Simulation summary

Sn3Se3S2O, isolated sheet / r²SCAN+D3(BJ) / mixing energy relative to isostructural Sn3Se4S2 and Sn3S2O4 sheets: 52.33 meV atom⁻¹
Sn3Se2S2O2, sheet / PBE (remark: doubtful: it includes the strain energy of another functional's geometry) / mixing energy relative to isostructural Sn3Se4S2 and Sn3S2O4 sheets: 22.95 meV atom⁻¹
Sn3SeS2O3, isolated sheet / PBE / mixing energy relative to isostructural Sn3Se4S2 and Sn3S2O4 sheets: 38.71 meV atom⁻¹